According to DFT-r2SCAN, oxygen interstitial close to the amorphous SiO2/amorphous InGaZnO4 interface (0.4 Å into the amorphous InGaZnO4 from interface 2, bonded to 1 O + 1 Si at charge +1, bonded to 1 Si + 1 Zn at charge -2, Fermi level at the VBM of amorphous InGaZnO4, against O2 molecules) (remark: one site in one model; not checked against measurements) has a formation energy of the defect with charge q = +1 of 1.18 eV. At the optB88-vdW//rev-vdW-DF2 level, CHNH2 adsorbed on Al/Ir-terminated IrAl(110) (remark: the same calculation in rev-vdW-DF2 missed its lab check) shows an energy of formation from CH4(g), NH3(g) and H2(g) of 0.71 eV.